Simulation summary

Formula; Symmetry; Theory; Result
triclinic Tl(NO₃)₂; P1; r2SCAN; "elastic tensor component C45 3.0 GPa; elastic tensor component C46 -1.1 GPa; elastic tensor component C56 -1.0 GPa"
Fe2P2O7; P21/c; r2SCAN+U; "elastic tensor component C44 61.4 GPa; elastic tensor component C55 64.7 GPa; elastic tensor component C66 73.0 GPa; elastic tensor component C15 8.9 GPa; elastic tensor component C25 -1.5 GPa; elastic tensor component C35 32.0 GPa"
monoclinic Au₃Sn₄; C2/m; r2SCAN; "elastic tensor component C11 101 GPa; elastic tensor component C12 75.0 GPa; elastic tensor component C13 59.9 GPa; elastic tensor component C22 101 GPa; elastic tensor component C23 59.9 GPa; elastic tensor component C33 128 GPa"
Sr2LaSi4; Immm; r2SCAN; "elastic tensor component C44 41.7 GPa; elastic tensor component C55 35.2 GPa; elastic tensor component C66 59.8 GPa"